[HSE] KRhF4 (P21/c, No. 14): calculated least direct gap = 3.15 eV, calculated band gap with spin-orbit coupling = 3.09 eV
[r²SCAN+rVV10] CsBeGaI4 (P21/m): calculated least direct gap = 3.26 eV, calculated band gap with spin-orbit coupling = 3.12 eV
[r²SCAN] NaAgF3 (P21/c, No. 14): calculated least direct gap = 0.91 eV
[HSE] Rb4CdF6 (R-3c, No. 167): calculated least direct gap = 6.75 eV, calculated band gap with spin-orbit coupling = 6.69 eV
[HSE] Pb2O3 (dilead trioxide) (Pmn21, No. 31): calculated least direct gap = 1.25 eV, calculated band gap with spin-orbit coupling = 0.88 eV, calculated least direct gap with spin-orbit coupling = 1.24 eV
[HSE] Na2MnF4 (Pbam, No. 55): calculated least direct gap = 4.98 eV
[HSE] Cs4As2O5 (Cm, No. 8): calculated least direct gap = 3.88 eV, calculated band gap with spin-orbit coupling = 3.88 eV
[r²SCAN] Fr2MgF4 (I4/mmm, No. 139): calculated least direct gap = 6.58 eV, calculated band gap with spin-orbit coupling = 6.23 eV, calculated least direct gap with spin-orbit coupling = 6.23 eV
[HSE] Hf2ON2 (P1, No. 1): calculated least direct gap = 3.27 eV, calculated band gap with spin-orbit coupling = 3.15 eV, calculated least direct gap with spin-orbit coupling = 3.26 eV
[HSE] Pu2Cl8F (P-1, No. 2): calculated least direct gap = 1.94 eV
[HSE] Pu2Cl2F3 (C2/m, No. 12): calculated least direct gap = 1.63 eV
[r²SCAN] KTa3O6(TeO3)2 (Pbcm, No. 57): calculated least direct gap = 3.52 eV, calculated band gap with spin-orbit coupling = 3.36 eV